Au3CuSn4 (C2/m), (001)-plane biaxial strain: +1%; PBEsol; density of states within about 0.2 eV of the Fermi level: 0.331 states/eV per atom; energy relative to the unstrained cell: 1.435 meV/atom; mean in-plane stress, positive in tension: 1.174 GPa
BaSrRuO4 (I4mm), (001)-plane biaxial strain: -3%; LAK; density of states within about 0.2 eV of the Fermi level: 0.424 states/eV per atom
La2Sb (I4/mmm), (001)-plane biaxial strain: -0.8%; PBEsol; density of states within about 0.2 eV of the Fermi level: 1.315 states/eV per atom; energy relative to the unstrained cell: 1.553 meV/atom; mean in-plane stress, positive in tension: -0.874 GPa
TiSSe (P-3m1), -2% uniaxial deformation along [1-100]; GFN1-xTB (tight binding) (remark: doubtful: it relaxed to a cell whose proportions differ from the given one's by over 8%); density of states within about 0.2 eV of the Fermi level: 0.575 states/eV per atom; energy relative to the unstrained cell: 1.668 meV/atom; uniaxial stress, positive in tension: -1.795 GPa